Compound; Symmetry; Case; Functional; Calculated bandgap [eV]
(110)-oriented AuGaZn2 surface; P4/mmm, tetragonal; 12.3 Å thick; LDA; 0.00
IrMgO4; P21/c, monoclinic; -; PBEsol; 0.00